DFT results

cubic BaTiO₃ | DFT (r2SCAN) | K0 181 GPa; vs observed: bulk modulus = 200 GPa (cubic perovskite)
Y₃Ni₆Cu₂ [Im3̄m, No. 229] | DFT (r2SCAN) | K0 115 GPa
Ag₂SiS₃ [P2₁/c, No. 14] | r²SCAN+D4 | K0 46 GPa
CaZnBi2 [I4/mmm] | DFT (r2SCAN) | K0 39 GPa
HfTaSi [Fmmm, No. 69] | DFT (r2SCAN) | K0 185 GPa
epsilon-Ti₂N [P4₂/mnm, No. 136] | DFT (r2SCAN) | K0 217 GPa
KMgIn₃ [I4̄m2, No. 119] | DFT (r2SCAN) | K0 31 GPa
Ni₅Pd₇ [C2/m, No. 12] | DFT (r2SCAN) | K0 178 GPa
Sc3PS2 [Immm] | DFT (r2SCAN) | K0 103 GPa
murdochite-type Ni₆MnO₈ | r²SCAN+U | K0 185 GPa
HgC₄N₂H₁₄Br₄ [P2₁/c, No. 14] | r²SCAN+D4 | K0 18 GPa
Cs₂Bi₄Se₇ [P2₁/m, No. 11] | DFT (r2SCAN) | K0 28 GPa
S₄N₂ [P4₂nm, No. 102] | r²SCAN+rVV10 | K0 14 GPa
Y₅Al₂Sn [I4/mcm, No. 140] | r²SCAN+rVV10 | K0 59 GPa
KBrF₄ [I4/mcm, No. 140] | r²SCAN+U | K0 24 GPa
YSeBr [Pmmn, No. 59] | DFT (r2SCAN) | K0 18 GPa